DFT results

A vacancy–Ge defect pair (V(N)–Ge(Ga)) in wurtzite GaN (charge 0, atom: N with 3 Ga at 1.93 to 1.96 Å and 1 Ge at 1.98 Å, 2.0 Å from the defect) was studied in r²SCAN ΔSCF (remark: such values missed their lab check), where its N 1s XPS chemical shift relative to the defect-free host equals -0.16 eV, its initial-state N 1s binding-energy shift with respect to the pristine crystal equals 0.02 eV and its final-state contribution to the N 1s core-level shift relative to the perfect crystal equals -0.18 eV.
Within r²SCAN ΔSCF on r²SCAN+rVV10 geometries, an N atom (in C6H19HfInN3O2; bonded to 2 C, Hf and In) of the adsorbed product of the step In-O-H* + Hf(NMe2)4 → In-O-Hf(NMe2)3* + HNMe2 (earlier: InMe3 binds at O-H and loses Me as CH4, then H2O replaces the grafted group's Me with OH, releasing CH4 (twice)) on α-cristobalite SiO2(101) with 4.9 single silanols per nm² (coverage 0.61 per nm²) (remark: not checked against measurements; the product may have lower forms) is found to have a N 1s ΔBE (ref.: N bound to 2 C and 1 Hf in gaseous Hf[N(CH3)2]4) of 1.47 eV, a N 1s binding-energy shift excluding final-state relaxation (reference: N bonded to 2 C and Hf in the gas-phase Hf(NMe2)4 precursor) of 2.19 eV and a core-hole screening contribution to the N 1s core-level shift with respect to N bound to 2 C and Hf in gas-phase TDMAH of -0.72 eV.
An N atom (in Cl3H3MoN2; bonded to 2 H and N; accepting an H bond from N, donating an H bond to Cl) of the adsorbed product of the step N-MoCl4* + N2H4 → N-MoCl3(NHNH2)* + HCl (earlier: MoCl5 binds at N-H and loses Cl as HCl) on NH2/NH-terminated β-Si3N4(0001) with 6.0 NH2 nm⁻² and 6.0 NH nm⁻² (adsorbed at a surface density of 0.67 × 10¹⁴ per cm²) was studied in PBEsol ΔSCF on r²SCAN+rVV10 geometries (remark: not checked against measurements; the product may have lower forms), where its N 1s BE shift (reference: N attached to N and 2 H in N2H4 vapor) equals -2.68 eV.
Pt on Al's site in wurtzite AlN (space group P63mc) (charge -3, atom: N with 3 Al at 1.79 to 1.80 Å, 2.5 Å from the defect) was studied in r²SCAN ΔSCF (remark: such values missed their lab check), where its N 1s XPS chemical shift relative to the defect-free host equals -2.80 eV, its initial-state N 1s binding-energy shift with respect to the pristine crystal equals -2.49 eV and its final-state contribution to the N 1s core-level shift relative to the perfect crystal equals -0.31 eV.
An N atom (bonded to 2 C and Hf, and to Si of the surface; one of 3 alike) of intact adsorbed HfCp(NMe2)3 on uncovered (111) face of CoSi2 with a terminal silicon–cobalt–silicon trilayer (adsorbed at a surface density of 0.91 × 10¹⁴ per cm²) was studied in r²SCAN ΔSCF on r²SCAN+rVV10 geometries (remark: not checked against measurements), where its EB(N 1s) + Φ(adsorbate-free surface) − EB(N 1s, N bonded to 2 C and Hf in gas-phase HfCp(NMe2)3) equals 1.68 eV, its initial-state part of the N 1s shift (relative to N bonded to 2 C and Hf in gaseous HfCp(NMe2)3, after adding the adsorbate-free surface's work function) equals 3.83 eV and its final-state (screening) part of the N 1s shift (relative to N bonded to 2 C and Hf in gaseous HfCp(NMe2)3, after adding the adsorbate-free surface's work function) equals -2.15 eV.
An N atom (bonded to H and 2 C, and to Ti of the surface) of intact adsorbed HNMe2 on pristine TiN (100) facet (adsorbed at a surface density of 0.86 × 10¹⁴ per cm²) was studied in PBEsol ΔSCF on r²SCAN+rVV10 geometries (remark: not checked against measurements; the hole is probably overscreened in this small cell), where its core-level N 1s binding-energy shift (relative to N bonded to H and 2 C in gaseous HNMe2, after adding the adsorbate-free surface's work function) equals -1.02 eV.
Within RPBE ΔSCF on r²SCAN+rVV10 geometries, an N atom (bonded to 2 C and Si, and to Ru of the surface) of intact adsorbed SiH3(NMe2) on pristine RuAl (110) facet (adsorbed at a surface density of 1.00 × 10¹⁴ per cm²) (remark: not checked against measurements; at best metastable, as a reacted form is lower) is found to have a core-level N 1s binding-energy shift (relative to N bonded to 2 C and Si in gaseous SiH3(NMe2), after adding the adsorbate-free surface's work function) of -0.17 eV.
An N atom (in C2H6N; bonded to 2 C, and to Ti of the surface) of the adsorbed product of the step SiMe3(NMe2) → SiMe3* + NMe2* on bare TiO2 rutile (110) surface (adsorbed at a surface density of 0.87 × 10¹⁴ per cm²) was studied in HSE06 ΔSCF on r²SCAN+rVV10 geometries (remark: not checked against measurements; the product may have lower forms), where its ΔEB(N 1s) relative to N bound to one Si and 2 C in gaseous (CH3)3SiN(CH3)2 equals -0.21 eV.
Within HSE06 ΔSCF, an N atom (bonded to 2 Si at 1.74 to 1.75 Å and 1 Ga at 1.92 Å; 3.0 Å from the defect's centre; 1.1 Å into the amorphous Si3N4 from the interface at the Ga face (0001) of GaN) at an N vacancy (charge 0; spin moment 1 μB; 1.4 Å into the GaN from the interface at the Ga face (0001) of GaN) in a stack of GaN capped with Si3N4 on its polar surfaces (remark: atoms' shifts narrowly missed their lab check; one small model of the interface; the mean of any spin-split line) is found to have a XPS binding-energy shift of N 1s from the same atom's defect-free value of -0.07 eV.
An N atom (bonded to 2 C and Si, and to Hf of the surface) of intact adsorbed SiMe3(NMe2) on amorphous HfO2 bearing 6.7 fluorine atoms per square nanometer (adsorbed at a surface density of 0.84 × 10¹⁴ per cm²) was studied in HSE06 ΔSCF on r²SCAN+rVV10 geometries (remark: not checked against measurements; one small patch, and a learned potential made the glass; the surface is metastable, as it has a lower form), where its ΔEB(N 1s) relative to N bound to one Si and 2 C in gaseous (CH3)3SiN(CH3)2 equals 1.20 eV.
Within PBEsol ΔSCF on r²SCAN+rVV10 geometries, an N atom (in C2H8NSi; bonded to 2 C and Si, and to Mo of the surface) of reacted SiH3(NMe2) (split into C2H8NSi (on Mo and O) and H (on Mo)) on Mo(110)-(2×1)-O (θ = 1/2, 3-fold hollow sites) (adsorbed at a surface density of 0.89 × 10¹⁴ per cm²) (remark: not checked against measurements; other products may be lower) is found to have a core-level N 1s binding-energy shift (relative to N bonded to 2 C and Si in gaseous SiH3(NMe2), after adding the adsorbate-free surface's work function) of 0.00 eV.
An N atom (in C8H25MoN4; bonded to 2 C and Mo; one of 2 alike) of reacted Mo(NMe2)4 (turned into C8H25MoN4 (with H from the slab, on O)) on a-Al2O3 with OH coverage of 7.2 nm⁻² (adsorbed at a surface density of 0.90 × 10¹⁴ per cm²) was studied in r²SCAN ΔSCF on r²SCAN+rVV10 geometries (remark: not checked against measurements; one small patch, and a learned potential made the glass; the surface is metastable, as it has a lower form; other products may be lower), where its core-level N 1s binding-energy shift (relative to N bonded to 2 C and Mo in gaseous Mo(NMe2)4) equals 0.84 eV, its initial-state part of the N 1s shift (relative to N bonded to 2 C and Mo in gaseous Mo(NMe2)4) equals 1.62 eV and its final-state (screening) part of the N 1s shift (relative to N bonded to 2 C and Mo in gaseous Mo(NMe2)4) equals -0.78 eV.
An N atom (in FN; bonded to F, and to 3 Ru of the surface) of reacted NF3 (split into FN (on Ru) and 2 × F (on Ru)) on (2×2)-O/Ru(0001) (0.25 ML, hcp hollow) (adsorbed at a surface density of 0.99 × 10¹⁴ per cm²) was studied in r²SCAN ΔSCF on r²SCAN+rVV10 geometries (remark: not checked against measurements; other products may be lower), where its work-function-corrected N 1s binding energy shift vs. N with 3 bonded F neighbours in NF3 vapour (Φ of the adsorbate-free surface added) equals -10.01 eV, its N 1s BE shift due to initial-state effects, relative to N with bonds to 3 F in NF3 vapor, with the adsorbate-free surface's WF added equals -4.30 eV and its final-state (FS) term of the N 1s CLS (ref. N bound to 3 F in NF3 gas, adsorbate-free surface WF added) equals -5.71 eV.
Within PBEsol ΔSCF on HSE06 geometries, an N atom (bonded to 3 Si at 1.73 to 1.79 Å; 5.7 Å into the amorphous Si3N4 from the interface at the metal face (0001) of Al0.25Ga0.75N) in a stack of Al0.25Ga0.75N capped with Si3N4 on its polar surfaces (remark: atoms' shifts narrowly missed their lab check; one small model of the interface; includes this model's interface dipole) is found to have a N 1s binding energy shift relative to the average inside the Al0.25Ga0.75N layer of 0.35 eV, an initial-state shift ΔEB of the N 1s level relative to its mean in the interior of the Al0.25Ga0.75N of -0.20 eV and a final-state contribution to the N 1s core-level shift relative to the mean line inside the Al0.25Ga0.75N of 0.55 eV.
Within HSE06 ΔSCF, an N atom (bonded to 1 H at 1.01 Å and 3 Ga at 1.96 to 1.97 Å; bonded to the added H; 1.3 Å into the GaN from the interface at the N face (000-1) of GaN) at interstitial H (charge +1; 2.3 Å into the GaN from the interface at the N face (000-1) of GaN) in a stack of (0001) GaN capped with Al2O3 (remark: atoms' shifts narrowly missed their lab check; one small model of the interface; the glass has partly ordered) is found to have a N 1s CLS vs. the mean BE in the defect-free GaN interior of 0.89 eV.
Within HSE06 ΔSCF on r²SCAN+rVV10 geometries, an N atom (in C2H6N; bonded to 2 C, and to Si of the surface; N-C 1.46 Å, N-surface Si 1.71 Å) of reacted Sn(NMe2)4 (split into C4H12Cl2N2Sn (with Cl2 from the slab, with no bond to the surface) and 2 × C2H6N (on Si)) on Cl–Si(100)(2×1) with one Si–Cl bond per dimer atom (adsorbed at a surface density of 0.85 × 10¹⁴ per cm²) (remark: not checked against measurements; other products may be lower) is found to have a ΔBE(N 1s) relative to N bound to 2 C and Sn in TDMASn vapor of -0.07 eV.
An N atom (in C9H24HfN3; bonded to 2 C and Hf, and to Zn of the surface; one of 2 alike) of the adsorbed product of the step Hf(NEtMe)4 → Hf(NEtMe)3* + NEtMe* on pristine wurtzite ZnO(10-10) (adsorbed at a surface density of 0.75 × 10¹⁴ per cm²) was studied in PBEsol ΔSCF on r²SCAN+rVV10 geometries (remark: not checked against measurements; the product may have lower forms), where its N 1s core-level shift relative to N bonded to 2 C and one Hf in gas-phase Hf(NEtMe)4 equals 0.67 eV.